Calculated properties

single N-for-O substitution in an amorphous oxide with cation composition In:Ga:Zn = 2:2:1, oxygen site, original nearest neighbors: Ga 1.89 Å, In 2.08 Å, In 2.09 Å by HSE06 (relaxed in HSE06) (remark: a learned potential made the glass; not checked against measurements, and a related check on crystals missed; the RPA puts such levels lower in energy; one site in one model) -> (-/+) transition level below the conduction band 0.62 eV
gas-phase insertion reaction of SiF2 with MoOCl4 giving MoO(SiClF2)Cl3 by ωB97X-D3(BJ) -> Mo Hirshfeld charge (product) 0.70 e, Si Hirshfeld charge (product) 0.34 e
the product complex of the gas-phase ligand exchange Ir(EtCp)(chd) + Al(CH3)3 → Ir(CH3)(chd) + Al(EtCp)(CH3)2, singlet; chd: 1,3-cyclohexadiene by r²SCAN-D4//ωB97X-D3(BJ) (remark: not checked against measurements) -> relative enthalpy at 298 K (vs. separated reactants) 3.4 kJ/mol
ZrO2 with the monoclinic P21/c structure and dual cation substitution by Al (12.5%) and W (6.25%), relaxed lattice parameters and positions (zero stress), one Zr26Al4W2O64 SQS, no configurational averaging by GGA-PBEsol (remark: not checked against measurements) -> shortest pseudocubic lattice parameter 5.082 Å, intermediate pseudocubic lattice parameter 5.114 Å, largest of the three pseudocubic cell lengths 5.311 Å